First-principles data

[revTPSS] NiAs-type PtSn (#194), -0.8% biaxial strain in the (11-20) plane: D(E) averaged from about 0.2 eV below to about 0.2 eV above E_F = 0.355 states/eV per atom, avg. Fermi velocity v_F = 10.11 10⁵ m/s, strain-induced change in total energy = 1.788 meV atom⁻¹, mean in-plane normal stress in the tension-positive convention = -1.586 GPa
[BEEF-vdW] ScPt6Zn intermetallic (#123): D(E) averaged from about 0.2 eV below to about 0.2 eV above E_F = 0.850 states/eV per atom
[LDA] MgWRh2 intermetallic (#123), +1.5% biaxial strain in the (100) plane: D(E) averaged from about 0.2 eV below to about 0.2 eV above E_F = 0.662 states/eV per atom, avg. Fermi velocity v_F = 4.990 10⁵ m/s
[HSE06] CdYZn4 intermetallic (#191): D(E) averaged from about 0.2 eV below to about 0.2 eV above E_F = 0.358 states/eV per atom
[LDA] sodium ruthenium bromide (Na2RuBr6) (#148): D(E) averaged from about 0.2 eV below to about 0.2 eV above E_F = 0.602 states/eV per atom, spin polarization ratio near the Fermi energy = -94.66 %, maximum spin magnetic moment on a single atom = 1.330 Bohr magnetons
[PBEsol] Ge3Si3Sn4 (#44): D(E) averaged from about 0.2 eV below to about 0.2 eV above E_F = 0.067 states/eV per atom
[r2SCAN] LaAg4Ga2 (I4/mmm): D(E) averaged from about 0.2 eV below to about 0.2 eV above E_F = 0.378 states/eV per atom
[r2SCAN] yttrium zirconium nitride (Y2ZrN3) (#164): D(E) averaged from about 0.2 eV below to about 0.2 eV above E_F = 0.184 states/eV per atom, ħω_p (directional average) = 4.681 eV, intraband plasma frequency ω_p (E ∥ ab) = 5.171 eV, ω_p ∥ c = 3.502 eV, directionally averaged resistivity–mean free path product = 18.17 10⁻¹⁶ Ω m², basal-plane ρλ = 15.12 10⁻¹⁶ Ω m²
[v2-sregTM] V2Ag3Zn (P4/mmm), on the lattice of V2Pt3Zn: D(E) averaged from about 0.2 eV below to about 0.2 eV above E_F = 0.936 states/eV per atom
[r2SCAN+rVV10] L12 Cu3Pt, +3% uniaxial strain along [110]: D(E) averaged from about 0.2 eV below to about 0.2 eV above E_F = 0.432 states/eV per atom, avg. Fermi velocity v_F = 6.093 10⁵ m/s
[PBEsol] yttrium palladium aluminum silicide (Y3PdAl3Si2) (#189): D(E) averaged from about 0.2 eV below to about 0.2 eV above E_F = 0.398 states/eV per atom, G_VRH = 67.81 GPa, Hill-averaged Young's modulus = 166.6 GPa, elastic constant C11 = 168.0 GPa, elastic constant C12 = 67.09 GPa, elastic constant C13 = 65.54 GPa
[vdW-DF-cx] NbMo4Pt2Al intermetallic (#115), on the lattice of NbMo4Pt2Cu: D(E) averaged from about 0.2 eV below to about 0.2 eV above E_F = 0.832 states/eV per atom
[r2SCAN+rVV10] Sc2AuGa3 intermetallic (#156): D(E) averaged from about 0.2 eV below to about 0.2 eV above E_F = 0.227 states/eV per atom
[SCAN] Y2ZrAs3 (I4/mmm): D(E) averaged from about 0.2 eV below to about 0.2 eV above E_F = 0.279 states/eV per atom
[LDA+SOC] Ba3MgO (Pm-3m): D(E) averaged from about 0.2 eV below to about 0.2 eV above E_F = 1.040 states/eV per atom
[HSE03] La4Sc intermetallic (#166): D(E) averaged from about 0.2 eV below to about 0.2 eV above E_F = 1.248 states/eV per atom
[HISS] AuZn2Al6 intermetallic (#189): D(E) averaged from about 0.2 eV below to about 0.2 eV above E_F = 0.214 states/eV per atom
[WC] ZrRuSn intermetallic (#189): D(E) averaged from about 0.2 eV below to about 0.2 eV above E_F = 0.565 states/eV per atom
[AM05] zirconium titanium arsenide (ZrTiAs) (#139), at 10 GPa: D(E) averaged from about 0.2 eV below to about 0.2 eV above E_F = 0.522 states/eV per atom
[rVV10] zirconium platinum sulfide (ZrPtS4) (#8): D(E) averaged from about 0.2 eV below to about 0.2 eV above E_F = 0.358 states/eV per atom, G_VRH = 17.21 GPa, Hill-averaged Young's modulus = 45.77 GPa, Hill-averaged Poisson ratio = 0.330
[LAK] Ni2PdSn intermetallic (#194): D(E) averaged from about 0.2 eV below to about 0.2 eV above E_F = 0.642 states/eV per atom
[PBEsol] Zr2VGa3 intermetallic (#166): D(E) averaged from about 0.2 eV below to about 0.2 eV above E_F = 0.872 states/eV per atom, spin polarization ratio near the Fermi energy = -3.24 %, G_VRH = 82.90 GPa, Hill-averaged Young's modulus = 206.5 GPa, elastic constant C11 = 230.4 GPa, elastic constant C12 = 75.69 GPa
[LDA] PbTe3 (P4/mmm) (remark: doubtful: the k-mesh, or the interpolation on it, may be too coarse): D(E) averaged from about 0.2 eV below to about 0.2 eV above E_F = 0.436 states/eV per atom, avg. Fermi velocity v_F = 10.65 10⁵ m/s
[r2SCAN] Mg6AuZn intermetallic (#139): D(E) averaged from about 0.2 eV below to about 0.2 eV above E_F = 0.349 states/eV per atom